compound & space group & theory & remark & net moment [μB/atom] \\
\hline
zinc aluminum antimonide (Zn$_3$AlSb$_3$) & P3 & r²SCAN+rVV10 & - & 0.00 \\
TiTaCr & P3m1 & r2SCAN & the magnetic order is undecided & 0.14 \\